{"compound": "Pb4SSe2Te", "space_group": "P4/mmm", "method": "HISS+SOC", "remark": "doubtful: the gap is so narrow that the bands may be crossed or inverted", "calculated lowest direct bandgap [eV]": 0.064}
{"compound": "RuLi₂Na₂O₄", "space_group": "C2/m", "system": "Pb replacing Li, substituted fraction x = 1/6", "method": "r2SCAN+rVV10", "remark": "not the ground state", "calculated electronic gap between occupied and empty levels [eV]": 0.133}
{"compound": "TaNbCu3Al3", "space_group": "P4mm", "system": "neutral Al-on-Nb antisite, 32-atom cell, from the pure elements", "method": "vdW-DF2", "ΔEf [eV]": -0.42}
{"compound": "Mo₃WS₂Se₆", "space_group": "P6̄m2", "method": "HSE06+D3(BJ)", "calculated width of the largest electronic gap close to EF [eV]": 0.921, "calculated electronic gap between occupied and empty levels [eV]": 0.921}
{"compound": "Li2NiO3", "space_group": "C2/m", "method": "PBEsol+DMFT", "maximum PM-phase persistent d-shell moment [μB]": 0.000, "largest unscreened (instantaneous) d-shell local moment [μB]": 1.181}
{"compound": "GaHg₂CsSe₄(001) slab", "space_group": "I222", "system": "13.7 Å thick", "method": "r2SCAN+SOC", "conduction band minimum below the vacuum level [eV]": 3.84}
{"compound": "Ru₂ZrSc", "space_group": "Fm3̄m", "method": "PBEsol", "average DOS within approximately ±0.2 eV of the Fermi level [states/eV per atom]": 0.418, "mean carrier speed at the Fermi energy [10⁵ m/s]": 6.757}
{"compound": "Pd₃Sr₂AsP₂", "space_group": "Immm", "system": "neutral native As interstitial, 32-site supercell", "method": "rev-vdW-DF2", "average DOS within approximately ±0.4 eV of the Fermi level [states/eV per atom]": 0.361}